{"compound": "isolated Cu atom dissolved in borosilicate glass (B/Si = 4/15)", "system": "charge 0, mean over cells", "method": "HSE06 on r2SCAN geometries", "remark": "not checked against measurements; the glass is a bond-switching model", "energy barrier to migrate 10 Å from the most stable site [eV]": 0.43}
{"compound": "Si(100)-(2×1) with every dimer capped by one OH and one H, the OH groups aligned on one side of the row", "system": "Hf atom (in C12H33HfN4; bonded to 4 N, and to O of the surface) of reacted Hf(NEtMe)4 (turned into C12H33HfN4 (with H from the slab, on O)), coverage 0.42 per nm²", "method": "PBEsol ΔSCF on r2SCAN+rVV10 geometries", "remark": "its lab check passed, but had no case like this; its calibration, in a metal, may not carry over; other products may be lower; less sure, as electrons probably drifted into a level that the hole pulls down; less sure for a transition metal in a compound", "Hf 4f7/2 XPS binding energy referred to the vacuum level of the surface before adsorption and calibrated to a single measured peak [eV]": 19.72}
{"compound": "single Rh adatom at an A step (with a square microfacet) of Ru(0001)", "method": "PBEsol", "remark": "the same calculation in r2SCAN+rVV10 missed its lab check on barriers", "upper-terrace surface diffusion activation energy, hop mechanism [eV]": 0.521, "hop barrier for an adatom attached at the step's foot, moving along the step [eV]": 0.969, "energy barrier for an adatom at the upper step edge to hop down to the lower terrace [eV]": 0.908, "saddle-point energy for hopping down the step relative to the terrace-diffusion saddle point [eV]": 0.440, "step-down diffusion barrier via atomic exchange, relative to the upper-edge site [eV]": 0.724, "ES barrier for descent by exchange, E_saddle(step) − E_saddle(terrace) [eV]": 0.257}
{"compound": "loss of one H atom from adsorbed CH3N to the surface, forming CH2N* and H*, on Al-terminated Al3Ti(110)", "method": "harmonic transition-state theory on r2SCAN+rVV10//rev-vdW-DF2", "remark": "the same calculation in rev-vdW-DF2 missed its lab check on barriers", "log10(k_f/s⁻¹) at 200 °C": 2.1, "log10(k_f/s⁻¹) at 300 °C": 3.9, "log10(k_f/s⁻¹) at 400 °C": 5.3, "log10 of the reverse rate coefficient in s⁻¹ per surface site at 300 °C, for unit coverages of the reacting species": 8.1}
{"compound": "GeF(OH) + F channel of gas-phase GeF2(OH) dissociation", "method": "PBE0-D3(BJ)//ωB97X-D3(BJ)", "remark": "not checked against measurements", "BDE at 0 K [eV]": 2.94}
{"compound": "bare, unpassivated amorphous InGaZnO4", "system": "Cl atom (bonded to Ti, and to Zn of the surface) of intact adsorbed TiCl4, coverage 0.86 per nm²", "method": "r2SCAN on r2SCAN+rVV10 geometries", "remark": "one small patch, and a learned potential made the glass", "net Bader charge of the chlorine atom in the ground state [e]": -0.60, "q_Bader(Cl) with the core hole (hole charge included) [e]": 0.05, "core-hole-induced increase in the adsorbate's Bader electron count (overestimates CT)": 0.28}
{"compound": "chlorine incorporated in place of oxygen in an amorphous oxide of In, Ga and Zn in the atomic ratio 5:1:6", "system": "mean over sites, Fermi level at the conduction band minimum, against ½Cl2 and ½O2", "method": "HISS", "remark": "a learned potential made the glass; not checked against measurements; some sites trap no further electrons", "formation energy in charge state +1 [eV]": 1.75}
{"compound": "the gas-phase dissociative ionization e⁻ + InMe(NH2) → In(NH2)⁺ + CH3 + 2 e⁻", "method": "r2SCAN-D4//ωB97X-D3(BJ)", "remark": "not checked against measurements", "reaction threshold energy from thermochemistry at 0 K [eV]": 8.61}
{"compound": "tetragonal diplatinum silicide", "space_group": "I4/mmm", "system": "exchange of a host Pt atom with a neighboring Pt vacancy, 2.98 Å jump with fractional vector 0, 0, -0.5", "method": "r2SCAN", "remark": "not checked against measurements; the jump passes through an intermediate minimum", "migration energy E_m [eV]": 1.80}
{"compound": "bond scission of adsorbed CH2C that gives CHC* and H* on iridium (111)", "method": "rev-vdW-DF2", "remark": "not checked against measurements", "reaction energy for separately adsorbed reactants and products [eV]": 0.66}
{"compound": "beta-silicon nitride", "system": "C_N–Al_Si pair, charge +1, spin 1/2, on the N site with 3 Si at a mean 1.73 Å, about C1 symmetry, nucleus: N with 3 Si at 1.73 to 1.74 Å, 2.79 Å from the atom with the most spin", "method": "r2SCAN on HSE06 geometries", "C_Q(¹⁴N) [MHz]": -1.96, "Voronoi spin population of the atom [electrons]": 0.069}
{"compound": "Sc,Ta-codoped polar orthorhombic ZrO2 (Pca2₁) with 12.5% Sc and 12.5% Ta on the cation sites", "system": "stress-free, one quasi-random Zr24Sc4Ta4O64 cell, uniform polarization reversal with the polar and spacer layers swapping roles", "method": "PBEsol", "remark": "the same calculation in r2SCAN+rVV10 missed its lab check; another path to the same state is lower; real films switch at far lower fields", "forward intrinsic coercive field (maximum-slope estimate from the switching path) [MV/cm]": 13.2, "theoretical intrinsic coercivity from the steepest slope of the polarization-reversal path, backward [MV/cm]": 13.4}
{"compound": "elementary step CH3NC* → CH3N* + C* on the Si termination of C49-TiSi2(021) in the a < c < b cell setting", "method": "rev-vdW-DF2", "remark": "this method missed its lab check", "activation energy from the adsorbed reactant [eV]": 0.80}
{"compound": "otherwise H-covered Ge(001)-2×1", "system": "reaction Si3H8(g) → SiH(SiH3)2* + H* (dissociative adsorption) at the two atoms of one dimer (bare Ge and bare Ge), 2.56 nm² cell", "method": "transition-state theory on r2SCAN+rVV10", "remark": "this method missed its lab check on barriers", "log rate (base 10, s⁻¹ per free site) with the gas at 1 Torr as the initial state, at 300 °C": 1.0, "log rate (base 10, s⁻¹ per free site) with the gas at 1 Torr as the initial state, at 400 °C": 0.9, "log rate (base 10, s⁻¹ per free site) with the gas at 1 Torr as the initial state, at 500 °C": 0.9, "log10 of the rate constant in s⁻¹ from the adsorbed state at 300 °C": 8.4, "log10 of the rate constant in s⁻¹ from the adsorbed state at 400 °C": 9.0, "log10 of the rate constant in s⁻¹ from the adsorbed state at 500 °C": 9.5}
{"compound": "oxygen interstitial (O_i) in amorphous In-Zn oxide with In:Zn = 1:3", "system": "at a site where it rests at charge 0 as a peroxide ion, with O bonded to Zn at 1.98 Å, In at 2.18 Å, and O bonded to Zn at 1.94 Å, Zn at 2.08 Å, In at 2.27 Å", "method": "r2SCAN", "remark": "a learned potential made the glass; not checked against measurements, and a related check on crystals missed; one site in one model; includes a lasting rearrangement of the glass", "(0/2−) transition level above the valence band [eV]": 0.45}
{"compound": "gaseous TaI", "method": "ωB97M(2)//PBE0-D3(BJ)", "remark": "spin-orbit coupling is treated only roughly; a ground state's spin is unsure", "energy of the quintet relative to the triplet [kJ/mol]": -5.5, "energy of the broken-symmetry singlet relative to the triplet [kJ/mol]": 30.3}
{"compound": "rearranged form of amorphous Al2O3 with OH, after replacing 5.4 OH per nm² by Br", "system": "removal of one surface atom as AlBr3(g), 1.11 nm² cell", "method": "RPBE//r2SCAN+rVV10", "remark": "not checked against measurements; a rebuilt layer, which a real surface needn't reach; an upper bound; one patch of a glass that a learned potential made", "lowest removal energy found among the sites, with any ligands supplied by the surface [eV]": 3.08}
{"compound": "cubic rhodium", "space_group": "Fm-3m", "system": "nickel replacing rhodium at the intrinsic stacking fault on the (111) plane", "method": "RPBE on r2SCAN geometries", "remark": "not checked against measurements; this method finds another magnetic state", "ΔE_seg (site adjacent to the fault plane, nearest position, negative = segregation favored) [eV]": -0.068}
{"compound": "HCHO adsorbed on Si-terminated MnP-type RhSi(011) (axes b < a < c)", "method": "optB88-vdW//rev-vdW-DF2", "remark": "the same calculation in rev-vdW-DF2 missed its lab check on binding energies", "harmonic ΔG_ads at 200 °C, 10 Pa [eV]": -0.30, "harmonic ΔG_ads at 300 °C, 10 Pa [eV]": -0.04, "harmonic ΔG_ads at 400 °C, 10 Pa [eV]": 0.22}
{"compound": "isolated neutral Mg–Y diatomic system", "system": "lowest electronic state found, classical scattering by the repulsive part of the potential, by centre-of-mass energy", "method": "scalar-relativistic ωB97M-V", "remark": "not checked against measurements", "diffusion cross-section Q⁽¹⁾ at E = 100 eV [Å²]": 3.79, "diffusion cross-section Q⁽¹⁾ at E = 300 eV [Å²]": 2.04, "diffusion cross-section Q⁽¹⁾ at E = 1000 eV [Å²]": 0.989, "diffusion cross-section Q⁽¹⁾ at E = 3000 eV [Å²]": 0.456}
{"compound": "the aqueous cleavage of the Si-O bond of Si(OH)3-OAl(OH)2(H2O) (a cluster model of a silicate of Al) by HF2⁻", "system": "3 further explicit waters, etchant at 1 mol/L, associative path", "method": "B3LYP-D4/C-PCM", "remark": "this method missed its lab check; the metal has fewer neighbors than in many solids, so may react far more easily than its film; the metal may hold too few waters; forms with a further bridge, which can be much lower, were left out", "ΔG(lower → upper point) at T = 25 °C using the barrier-determining pair from ωB97M-V [kJ/mol]": 63.9}
{"compound": "gas-phase dissociation AlHMe → AlH + CH3", "method": "B2GP-PLYP-D3(BJ)//ωB97X-D3(BJ)", "remark": "not checked against measurements", "BDE at 0 K [eV]": 1.94}
{"compound": "the CsCl-type NiAl(110) / 4 atomic planes of bcc W(110) / CsCl-type NiAl(110) junction", "system": "listed from the bottom up, matched at 4:6:4 surface cells, strained by up to 2.9%, each crystal's close-packed rows turned from the last one's by 16° then 16°", "method": "r2SCAN + Landauer transport", "remark": "this method missed its lab check on sharp joins of pure metals; an idealized interface", "resistance–area product (RA) [fΩ m²]": 2.55, "mean electron reflection probability [%]": 72.7, "area-normalized Landauer conductance [×10¹⁵ S/m²]": 0.2846}
{"compound": "clean Al(111) surface", "system": "N atom (bonded to 2 H, and to 2 Al of the surface) of intact adsorbed NH2, coverage 0.91 per nm²", "method": "PBEsol ΔSCF on r2SCAN+rVV10 geometries", "remark": "its lab check passed, but had no case like this", "E_B(N 1s) (E_F = 0, calibrated to one experimental line) [eV]": 398.80}